First-principles data

We ran DFT (PBEsol) on Cd2SeS (space group P-4m2) and found that its density is 5.268 g/cm^3, its mean nearest-neighbour distance is 2.561 Å, its average bond length from S to its 4 closest atoms is 2.540 Å and its average bond length from Se to its 4 closest atoms is 2.623 Å.
When neutral Cu_i in PdPtF5 (space group #15) (28-atom cell) is calculated with DFT (r2SCAN), the greatest distance moved by any host atom is 1.132 Å.
When neutral Va_Sr (10-fold site) in Sr2B2S5 (space group #1) (36-atom cell, from the pure elements) is calculated with MACE-MPA-0 (machine-learned potential), the formation energy is 5.15 eV.
When a neutral Al vacancy in InAlPSb (space group P21/m) (32-atom cell) is calculated with MS0, the mean density of states in a window of roughly ±0.4 eV centred on E_F is 0.334 states/eV per atom.